DFT results

LDA run on FeWS3Se (space group P3m1) (remark: doubtful: it includes the strain energy of another functional's geometry) finished: formation energy = -0.54 eV/atom
PBE run on TaMoCo6 (space group P-6m2) finished: formation energy = -0.15 eV/atom
PBE+D3(BJ) run on SnMgO2 (space group P21/m, #11) finished: formation energy = -1.88 eV/atom
PBE+U run on EuRhIn (space group Pnma) finished: formation energy = -0.50 eV/atom
r2SCAN run on Ag2MgPb (space group P63/mmc, #194) finished: formation energy = 0.11 eV/atom
MACE-MPA-0 (machine-learned potential) run on InSn (space group R-3m, #166) finished: formation energy = 0.02 eV/atom
PBE run on CuRhAl (space group Pmmm, #47) (remark: doubtful: it includes the strain energy of another functional's geometry) finished: formation energy = -0.30 eV/atom
PBEsol run on Pb2HfRuO6 (space group P4/mmm, #123) (remark: doubtful) finished: formation energy = -1.74 eV/atom
revPBE+D3(BJ) run on MgGeN2 (space group R-3m, #166) (remark: doubtful: it includes the strain energy of another functional's geometry) finished: formation energy = -0.52 eV/atom
PBE run on Sc2Ni3Ge5 (space group Ibam, #72) finished: formation energy = -0.51 eV/atom
SevenNet-l3i5 (machine-learned potential) run on PbS (space group Cmcm, #63) (remark: doubtful: it includes the strain energy of another functional's geometry) finished: formation energy = -0.50 eV/atom; vs measured: PbS (Fm-3m): formation enthalpy -100.4 kJ/mol (298 K)
PBEsol run on Ti4CrN3 (space group P63/mmc, #194) finished: formation energy = -1.40 eV/atom
r2SCAN run on IrCuAl5 (space group Cm, #8) finished: formation energy = -0.36 eV/atom
PBE run on LaY3O6 (space group P3m1, #156) (remark: doubtful: it includes the strain energy of another functional's geometry) finished: formation energy = -3.43 eV/atom
PBE+U run on RbCuMnF6 (space group P-1) finished: formation energy = -2.58 eV/atom
LDA run on PbMoCSn (space group Pmm2) (remark: doubtful: it includes the strain energy of another functional's geometry) finished: formation energy = 0.78 eV/atom